Simulation summary

yttrium orthoaluminate (YAlO3) (R32); DFT (PBE) (remark: doubtful); hole effective mass (harmonic mean over directions) 1.711 m₀
Al3 As2 P1 (Cmc21); revPBE; hole effective mass (harmonic mean over directions) 0.335 m₀; VRH shear modulus G 40.65 GPa; Young's modulus E in the Hill approximation 102.0 GPa; highest Gamma-point phonon wavenumber of the calculated cell 404.8 1/cm; ΔE_mix vs. P63mc AlP and P63mc AlAs 2.827 meV/atom